DFT results

| Crystal | Space group | Case | Theory | Remark | Formation energy [eV/atom] | measured |
|---|---|---|---|---|---|---|
| Lu2GaSi2 | Immm | - | AM05 | doubtful: it includes the strain energy of another functional's geometry | -0.7 | - |
| NaSc2AsO6 | R3 | - | HSE06 hybrid DFT | - | -2.6 | - |
| BaCu2Ga | R-3m | - | vdW-DF-C09 | - | -0.2 | - |
| AgHg2ScSe2S2 | P1 | - | r2SCAN meta-GGA | - | -0.7 | - |
| ZrAgF6 | Fm-3m | - | GGA-PBEsol | - | -2.7 | - |
| Y4Ag3Zn | P4/mmm | - | DFT-LDA | doubtful: it includes the strain energy of another functional's geometry | -0.3 | - |
| Ti6In2O | P-3m1 | started as C2/m | GGA-PBEsol | - | -0.8 | - |
| BaLaFe2O5 | P4/mmm | - | r2SCAN meta-GGA | doubtful | -2.5 | - |
| NaUS4 | R-3m | - | MS-PBEl | - | -0.7 | - |
| Hf2PtS4Te2 | P3m1 | - | vdW-DF3-opt1 | - | -1.1 | - |
| Ge2BiSb3Te8 | Pm | - | rev-vdW-DF2 | - | -0.1 | - |
| CuCr2SnO6 | R3 | - | GGA-PBEsol | - | -1.6 | - |
| ordered CaHf0.5Ti1.5Ir2 | C222 | - | MACE-MPA-0 (machine-learned potential) | - | -0.7 | - |
| TiTaNiSi3 | Amm2 | - | BEEF-vdW | - | -0.4 | - |
| BeCd2Se2Te | P3m1 | - | DFT-LDA | doubtful: it includes the strain energy of another functional's geometry | -0.5 | - |
| VMo3SSe7 | Pm | - | rev-vdW-DF2 | - | -0.7 | - |
| Ti2TaIr | Ama2 | - | HSE06 hybrid DFT | doubtful: it includes the strain energy of another functional's geometry | -0.6 | - |
| KAlZr2O6 | Pmmm | - | SevenNet-l3i5+D3(BJ) (machine-learned potential) | - | -2.8 | - |
| Mg2TiSiN4 | Pmn21 | - | SevenNet-l3i5 (machine-learned potential) | - | -1.2 | - |
| Ba2TiO3F2 | P4/nmm | - | GGA-PBEsol | - | -3.4 | - |
| LiMgRh8Zn2Ga4 | I4/mmm | - | r2SCAN meta-GGA | - | -0.7 | - |
| Lu2NBi | P4/nmm | - | MACE-MPA-0 (machine-learned potential) | - | -1.3 | - |
| Rh6AgCu | C2/m | - | GGA-PBEsol | - | 0.1 | - |
| Na2PdCl6 | R-3 | - | r²SCAN-L | doubtful: it includes the strain energy of another functional's geometry | -1.2 | - |
| Co2AuAl4 | Imm2 | - | vdW-DF-cx | doubtful: it includes the strain energy of another functional's geometry | -0.3 | - |
| Cd3SeTe2 | P-3m1 | - | GGA-PBEsol | - | -0.3 | - |
| Ni2CuAuTe8 | C2/m | - | rev-vdW-DF2 | - | -0.1 | - |
| V2MnS4Se2 | P3m1 | - | rMS-RPBEl | doubtful: it includes the strain energy of another functional's geometry | -0.6 | - |
| MgBe2S3 | Cc | - | HSE06 hybrid DFT | - | -1.2 | - |
| Nb8Mn | I4/mmm | - | HSE06 hybrid DFT | - | 0.2 | - |
| CuZn | Pmmn | - | RPA@r²SCAN | doubtful: it includes the strain energy of another functional's geometry | -0.1 | CuZn (β′, Pm-3m): formation enthalpy -23.45 kJ/mol (298 K) |
| NiSiS2Se | C2/m | - | DFT-LDA | doubtful: it includes the strain energy of another functional's geometry | -0.5 | - |